According to PBE0, Ba2PbTiO6 (No. 225) has a calculated direct gap E_g,dir of 3.399 eV.